Calculated properties

Calculations on the (11-20) facet of hexagonal silicon carbide (SiC) (P6_3mc) (4H, 15.4-Å-thick slab relaxed in a 1×1 surface cell, cleaved across a 1.54 Å interplanar gap, mixed Si+C termination on both sides, Si atom at depth 1.49 Å below the outermost atom) with DFT-r2SCAN yield an out-of-plane displacement Δz from the bulk site (positive outward) of 0.08 Å, a lateral atomic relaxation from the bulk-truncated position of 0.01 Å, a Bader charge of 2.76 e and a d_min(Si-C) of 1.858 Å.
With HSE06 on r2SCAN geometries, we obtain for a Zn atom (bonded to 4 O at 1.96 to 2.02 Å) in amorphous In-Ga-Zn oxide (In:Ga:Zn = 1:3:6) (defect-free, quenched sample 8) (remark: such values missed their lab check; a learned potential made the glass) a zinc-67 quadrupolar coupling C_Q of 33.6 MHz.
Calculations on a metal with a share of the trapped electrons at an O vacancy holding one H (charge -1; with two electrons trapped on metals) in a-InGaZnO (In:Ga:Zn = 1:2:1) with LAK ΔSCF on r2SCAN geometries (remark: not checked against measurements; a learned potential made the glass; without the cell's charged background, about 0.2 eV higher per unit of positive charge; some sites may ionize in a larger cell; some sites aren't minima in HSE06; some sites include a lasting rearrangement of the glass; most sites are probably less stable than at charge +1) yield an average In 3d binding energy shift of the 3 In atoms coordinated by 3 O, with respect to the In average in the defect-free film of -0.66 eV, an average In 3d binding energy shift of the 13 In atoms coordinated by 4 O, with respect to the In average in the defect-free film of -0.49 eV and an average In 3d binding energy shift of the 3 In atoms coordinated by 5 O, with respect to the In average in the defect-free film of -0.59 eV.
With transition-state theory on rev-vdW-DF2//r2SCAN+rVV10, we obtain for the reaction N2H4 → NHNH2* + H* (dissociative adsorption) on clean aluminum (111) surface (surface cell area 1.10 nm²) (remark: r2SCAN+rVV10 missed its lab check on barriers) a log10 of the rate coefficient in s⁻¹ for crossing the barrier out of the adsorbed state at 300 °C of 6.0 and a log10 of the rate coefficient in s⁻¹ for crossing the barrier out of the adsorbed state at 400 °C of 6.9.
Calculations on one impact of a neutral 25 eV He atom on adsorbate-free W(100) (incidence along the surface normal, lateral distance 1.45 Å to an W at the top and 1.35 Å to an W 1.5 Å below the top, slab temperature 0 K, at peak projectile force) with r2SCAN molecular dynamics (remark: one trajectory, not a mean) yield a force felt by the impacting particle of 68.8 eV/Å, a distance r from the incident particle to the nearest W atom of 1.07 Å and a depth of the projectile relative to the highest host atom (positive below, negative above) of 4.12 Å.
With RPBE//rev-vdW-DF2, we obtain for the reaction Al(CH3)3* → Al(CH3)2* + CH3* on Al/Ni-terminated NiAl(110) precovered with 3.0 (EtCp) per nm² (1.64 nm² surface supercell) (remark: the saddle has no imaginary mode on a rigid slab; the layer rearranges into a higher form than its reference, and a lower one may exist; any barrier to entering the layer is left out) an apparent activation barrier, referenced to the gas-phase reactant of 0.78 eV.
With DFT-HSE06, we obtain for Tc on Si's site in beta-Si3N4 (P63/m) (charge +2, spin 1/2, about Cs symmetry, nucleus: Si with 4 N at 1.71 to 1.78 Å, 3.02 Å from the atom with the most spin, mean of 2 alike) a N↑ − N↓ in the atom's Voronoi cell of 0.008 electrons, a N_s↑ − N_s↓ in the atom's PAW sphere of 0.002 electrons, a p contribution to the site's PAW-sphere spin magnetisation of 0.005 electrons and a d-orbital spin population in the atom's PAW sphere of 0.001 electrons.
With RPBE on rescaled r2SCAN geometries, we obtain for a free-standing 0.65 nm diameter [0001] nanowire of Ta2N (P-3m1) (12 atoms per repeat, as Ta8N4) (remark: this method missed its lab check on elements' work functions) a workfunction ϕ of 3.51 eV.
Calculations on the (Sc_Mg + Sc_Mg) complex in magnesia (MgO) (charge 0, spin 1, about D2h symmetry, nucleus: Sc with 6 O at 2.17 to 2.25 Å, part of the defect and with the most spin, mean of 2 alike) with DFT-HSE06 yield a N↑ − N↓ in the atom's Voronoi cell of 0.749 electrons, a N_s↑ − N_s↓ in the atom's PAW sphere of 0.015 electrons, a p contribution to the site's PAW-sphere spin magnetisation of 0.023 electrons and a d-orbital spin population in the atom's PAW sphere of 0.710 electrons.
Calculations on the band of the O-H stretch of OH bonded to Hf (one mode per cell) at the reacting site before the step O-H* + TaCl5 → O-TaCl4* + HCl on HfO2(-111) (monoclinic, hydroxylated, terminal OH 2.3/nm², bridging OH 2.3/nm²) (1.3 nm² supercell) with DFT-PBEsol yield a mean internuclear distance r of the bonds taking part in the stretch of 0.972 Å.
Calculations on Sr-doped t-ZrO2 (P42/nmc) with 3.12% cation substitution, 1.56% charge-compensating and 3.12% uncompensated O vacancies per O site (zero pressure, one Zr31SrO61 SQS) with DFT-r2SCAN (remark: the same calculation in r2SCAN+rVV10 missed its lab check; the tetragonal cell has distorted in this method) yield an energy difference from the polar Pca2_1 phase, E − E(Pca2_1) of 8.8 meV per formula unit.
Calculations on the second transition state in the aqueous oxidation of the Si-H bond of Si(SiH3)F2-H (a cluster model of silicon) by ClO⁻ (3 further explicit waters, etchant at 1 mol/L, multistep oxidation; at this point: H-O forms, Si-H breaks and O-Cl breaks) with B3LYP-D4/C-PCM yield a length of the Si–H bond to the leaving group of 1.587 Å and a magnitude of the imaginary vibrational frequency of 422 cm⁻¹.
Calculations on the reaction O-H* + In(acac)3 → O-In(acac)2* + Hacac (first ligand exchange) on hydroxylated wurtzite ZnO(0001) (5.6 bridging OH nm⁻²) (surface cell area 1.08 nm²) with HSE06-D3(BJ)//r2SCAN+rVV10 (remark: not checked against measurements; the polar slab has an unscreened field) yield a reaction energy after desorption of the gaseous product, relative to the separated reactants of -0.92 eV, a reaction energy at the most stable site found, from separated reactants to separated products of -1.07 eV, a reaction energy ΔE, separated reactants → adsorbed products (before desorption) of -1.97 eV and a desorption energy E_des (gaseous product) of 1.05 eV.
Calculations on gaseous GeH2(OH2) (name: aquadihydridogermanium) with binary-encounter-Bethe (BEB) theory on G0W0 levels//ωB97X-D3(BJ) (remark: this method missed its lab check) yield a maximum total ionisation cross section by electron impact of 7.76 Å².
With DFT-r2SCAN, we obtain for dissolved Y in NbSi2 (P6222) (rich limits set by the pure elements or spontaneous vacancies, ignoring other compounds) (remark: this method missed its lab check; this route is in doubt) an activation energy for Nb-vacancy-mediated diffusion at equilibrium under Nb-rich conditions, referenced to the most stable site of 8.43 eV and a Q (V_Nb mechanism, equilibrium, Si-rich, from the most stable site) of 6.83 eV.
Calculations on the (Li_Ga + Si_Ga) complex in gallium(III) nitride (GaN) (charge 0, Cs symmetry, local vibrational mode: the highest of 11, mainly a stretch of N-Si) with DFT-r2SCAN yield a harmonic frequency of 855 cm⁻¹, a harmonic wavenumber for ²⁸Si → ³⁰Si isotopic substitution at the Si atom of the defect of 849 cm⁻¹ and a harmonic LVM frequency for ¹⁵N instead of ¹⁴N at one nitrogen located 1.73 Å from the defect silicon of 835 cm⁻¹.
With HSE06 ΔSCF on r2SCAN+rVV10 geometries, we obtain for a C atom (in C2H6Ga; bonded to 3 H and Ga, and to Al of the surface) of reacted GaMe3 (split into C2H6Ga (on Al and F) and CH3 (on Al)) on AlN(0001), with three F for every four top Al atoms (coverage 1.00 per nm²) (remark: its lab check passed, but had no case like this; the slab has an unscreened polarization field; the slab's own field lowers the top's lines by roughly 0.55 eV against the substrate's; other products may be lower) an E_B(C 1s) (adsorbate-free surface E_vac = 0, calibrated to one experimental line) of 290.54 eV.
With DFT-r2SCAN, we obtain for vacancy-mediated yttrium diffusion in cubic tantalum metal (Ta) (Im-3m) (replacing tantalum, with a tantalum-site vacancy as its partner) a Bader charge on Y at the saddle point of 1.24 e, a μ(Y) at the transition state of 0 Bohr magnetons, a relaxation volume at the saddle point of 1.0 Å3 and a nearest yttrium-tantalum distance at the transition state of 2.91 Å.
Calculations on an O atom (bonded to 2 In and 2 Ga; 3.55 Å from the defect) at an O vacancy holding two H (charge 0; as two H on metals; the missing O was bonded to 2 In and 2 Ga; nearest metals Ga at 2.2 Å, Ga at 2.2 Å, In at 2.3 Å, In at 2.8 Å and In at 3.4 Å) in amorphous oxide of In and Ga in the atomic ratio 1:1 with HSE06 on r2SCAN geometries (remark: such values missed their lab check; a learned potential made the glass) yield a ¹⁷O quadrupole coupling C_Q (eQV_zz/h) of -3.24 MHz.
With r2SCAN+rVV10, we obtain for wurtzite GaN co-doped with Zn (25% of cation sites) and Mo (8.33% of cation sites) (cell relaxed to zero stress, single Ga32Zn12Mo4N48 SQS, lowest-energy polarization inversion path found with no imposed uniformity, 48 f.u.) (remark: not checked against measurements; an electronic state is unsure; a structure has almost no gap, so the k-mesh may be too coarse) a polarization reversal barrier of 100.5 meV per formula unit.
Calculations on a Si dangling bond (backed by two Si and one Ge, a centre of the Pb family) near the interface of SiO2 on biaxially strained Si0.5Ge0.5(001) (in-plane lattice constant of Si) (0.9 Å into the Si0.5Ge0.5 from interface 1, total charge 0, reaction: Si-H + H2O → Si-OH + H2) with r2SCAN+rVV10 + transition-state theory with a kT/h prefactor (remark: one path at one site in one model; not checked against measurements) yield a log10 of the backward rate constant in s⁻¹, including ZPE correction, at 125 °C of -10.0 and a log10 of the backward rate constant in s⁻¹, including ZPE correction, at 400 °C of -0.4.
Calculations on AlI3* → AlI2* + I* on Cl-precovered Al/Co-terminated CoAl(110) (6.6 Cl/nm²) (0.91 nm² surface supercell) with rev-vdW-DF2 (remark: the saddle has no imaginary mode on a rigid slab; the layer rearranges into a higher form than its reference, and a lower one may exist) yield a TS Al···I distance (bond cleavage) of 2.69 Å, a net Bader charge of the adsorbate at the transition state of 0.49 e and a zero-point vibrational energy correction to the forward reaction barrier of -0.01 eV.
With HSE06 on r2SCAN geometries, we obtain for an O atom (bonded to 1 Ga and 3 Zn; 3.73 Å from the defect) at interstitial H (charge -1; as a hydroxyl; nearest metals Zn at 2.3 Å, Zn at 2.3 Å, Zn at 2.4 Å, Zn at 2.6 Å and Zn at 2.9 Å) in amorphous oxide of Ga and Zn in the atomic ratio 1:5 (remark: such values missed their lab check; a learned potential made the glass; it may ionize in a larger cell; metals trap two of the electrons, and in HSE06 such forms are almost never as stable as charge +1; includes a lasting rearrangement of the glass) a ¹⁷O quadrupole coupling C_Q (eQV_zz/h) of 3.17 MHz.
Calculations on a Si vacancy near the SiO2/Si0.75Ge0.25(110) interface (Si0.75Ge0.25 strained to Si) (z = 0.8 Å into Si0.75Ge0.25, with z = 0 at interface 1, site surrounded by 1 O and 3 Si nearest neighbours) with HISS (remark: one site in one model; one charge is only metastable; includes a wider rearrangement of the stack; not converged with the cell's size; the same calculation in HSE06 missed its lab check) yield an energy of the +2/+1 transition level relative to the valence-band edge of Si0.75Ge0.25 of -0.36 eV.